Bi$_2$O$_2$Te(103) [I4/mmm] with a RuAl(110) [Pm$\bar{3}$m] overlayer by r2SCAN+rVV10 with HSE06 band edges (remark: this method failed a lab check: a barrier's change between two metals on one substrate) => p-type barrier height 0.496 eV
AuW on amorphous HfO$_2$ by r2SCAN with HSE06 band edges (remark: a learned potential made the glass; doubtful) => p-type barrier height 3.38 eV
Bi$_2$Se$_3$(0001) [R$\bar{3}$m] with a V$_3$B$_4$(112) [Immm] overlayer by r2SCAN+rVV10 with HSE06 band edges (remark: this method failed a lab check: a barrier's change between two metals on one substrate) => p-type barrier height 0.863 eV
Nb$_3$Al on amorphous HfO$_2$ by r2SCAN with HSE06 band edges (remark: a learned potential made the glass; doubtful) => p-type barrier height 4.17 eV
Re3Pb on amorphous ZrO2 by r2SCAN with HSE06 band edges (remark: a learned potential made the glass; doubtful) => p-type barrier height 3.46 eV
PtTa on amorphous Al2O3 by r2SCAN with HSE06 band edges (remark: a learned potential made the glass; doubtful) => p-type barrier height 4.07 eV
Cr$_3$Rh on amorphous HfO$_2$ by r2SCAN with HSE06 band edges (remark: a learned potential made the glass; doubtful) => p-type barrier height 3.87 eV
Re$_3$Ta on amorphous HfSiO$_4$ by r2SCAN with HSE06 band edges (remark: a learned potential made the glass; doubtful) => p-type barrier height 4.50 eV
amorphous Si$_{0.7}$Hf$_{0.3}$O$_{1.71}$N$_{0.19}$/4H-SiC gate stack by r2SCAN with hybrid band edges (remark: a learned potential made the glass) => band offset VBM(4H-SiC) − VBM(Si$_{0.7}$Hf$_{0.3}$O$_{1.71}$N$_{0.19}$) 2.18 eV
W$_3$Mn on amorphous HfO$_2$ by r2SCAN with HSE06 band edges (remark: a learned potential made the glass; doubtful) => p-type barrier height 3.99 eV
Rh on amorphous HfO2 by r2SCAN with HSE06 band edges (remark: a learned potential made the glass; doubtful) => p-type barrier height 3.19 eV
amorphous Pr$_{0.8}$Al$_{0.2}$O$_{1.5}$/GaN gate stack by r2SCAN with hybrid band edges (remark: a learned potential made the glass; 4f levels left out) => band offset VBM(GaN) − VBM(Pr$_{0.8}$Al$_{0.2}$O$_{1.5}$) 0.683 eV
Al3Pd on amorphous SiO2 by r2SCAN with HSE06 band edges (remark: a learned potential made the glass; doubtful) => p-type barrier height 5.24 eV
V3Hf on amorphous ZrO2 by r2SCAN with HSE06 band edges (remark: a learned potential made the glass; doubtful) => p-type barrier height 4.17 eV
Cr$_3$Hf on amorphous HfO$_2$ by r2SCAN with HSE06 band edges (remark: a learned potential made the glass; doubtful) => p-type barrier height 4.15 eV
Bi$_2$O$_2$Te(101) [I4/mmm] with a MoSi$_2$(110) [I4/mmm] overlayer, coincidence cell 2 by r2SCAN+rVV10 with HSE06 band edges (remark: this method failed a lab check: a barrier's change between two metals on one substrate) => p-type barrier height 0.725 eV
amorphous Ti$_{0.9}$Ga$_{0.1}$O$_{1.95}$/4H-SiC gate stack by r2SCAN with hybrid band edges (remark: a learned potential made the glass) => band offset VBM(4H-SiC) − VBM(Ti$_{0.9}$Ga$_{0.1}$O$_{1.95}$) 1.96 eV
Hf$_3$Ag on amorphous ZrO$_2$ by r2SCAN with HSE06 band edges (remark: a learned potential made the glass; doubtful) => p-type barrier height 4.19 eV
PbSe(100) [Fm$\bar{3}$m] with a ScPd$_3$(100) [Pm$\bar{3}$m] overlayer by r2SCAN+rVV10 with HSE06 band edges (remark: this method failed a lab check: a barrier's change between two metals on one substrate) => p-type barrier height 0.426 eV
Zn on amorphous SiO2 by r2SCAN with HSE06 band edges (remark: a learned potential made the glass; doubtful) => p-type barrier height 5.13 eV
Lu$_3$Y on amorphous HfO$_2$ by r2SCAN with HSE06 band edges (remark: a learned potential made the glass; doubtful) => p-type barrier height 4.49 eV
AuCu on amorphous ZrO$_2$ by r2SCAN with HSE06 band edges (remark: a learned potential made the glass; doubtful) => p-type barrier height 3.47 eV
amorphous P$_2$O$_5$/4H-SiC gate stack by r2SCAN with hybrid band edges (remark: a learned potential made the glass) => band offset VBM(4H-SiC) − VBM(P$_2$O$_5$) 0.454 eV
CsPbBr$_3$(110) [Pm$\bar{3}$m] with a Co$_2$MnGe(110) [Fm$\bar{3}$m] overlayer by r2SCAN+rVV10 with HSE06 band edges (remark: this method failed a lab check: a barrier's change between two metals on one substrate) => p-type barrier height 0.515 eV
IrMo on amorphous SiO$_2$ by r2SCAN with HSE06 band edges (remark: a learned potential made the glass; doubtful) => p-type barrier height 4.88 eV
PtW on amorphous SiO$_2$ by r2SCAN with HSE06 band edges (remark: a learned potential made the glass; doubtful) => p-type barrier height 4.54 eV
InMg on amorphous ZrO$_2$ by r2SCAN with HSE06 band edges (remark: a learned potential made the glass; doubtful) => p-type barrier height 4.37 eV
AlMo on amorphous HfSiO4 by r2SCAN with HSE06 band edges (remark: a learned potential made the glass; doubtful) => p-type barrier height 4.90 eV
NiSi$_3$ on amorphous HfO$_2$ by r2SCAN with HSE06 band edges (remark: a learned potential made the glass; doubtful) => p-type barrier height 4.01 eV
PbSe(100) [Fm$\bar{3}$m] with a HfIr$_3$(100) [Pm$\bar{3}$m] overlayer by r2SCAN+rVV10 with HSE06 band edges (remark: this method failed a lab check: a barrier's change between two metals on one substrate) => p-type barrier height 0.347 eV
BeMg on amorphous HfO2 by r2SCAN with HSE06 band edges (remark: a learned potential made the glass; doubtful) => p-type barrier height 4.62 eV
amorphous Si1O0.8N0.8 on 4H-SiC by r2SCAN with hybrid band edges (remark: a learned potential made the glass) => band offset VBM(4H-SiC) − VBM(Si$_1$O$_{0.8}$N$_{0.8}$) 0.931 eV